Q: What does DFT-PBE give for GaInSTe (C2, #5)?
A: The lattice constant a is 10.66 Å, the lattice constant b is 8.480 Å, the lattice constant c is 6.605 Å, the density is 4.799 g/cm³, the mean distance to the nearest neighbour is 2.622 Å and the β of the conventional cell is 127.1 °.

Q: What does optB88-vdW give for ordered MoS1.5Se0.5 (P21/m, #11) (remark: doubtful)?
A: The mean electron effective mass is 0.64 m_e.

In experiments on ZrO2 (tetragonal, P42/nmc), the mean surface energy is 0.9 J/m² (powder, nanostructure, surface enthalpy, nanocrystalline, area from XRD crystallite size, oxide melt solution calorimetry).
Task: estimate the SevenNet-0+D3(BJ) (machine-learned potential) result for the (101) surface of ZrO2 (P42/nmc) (8.8 Å film).
Answer: surface energy 1.29 J/m2

Task: estimate the DFT-PBEsol result for Al3Ga2InAs4P2 (P1, #1).
Answer: volume 22.7 Å³/atom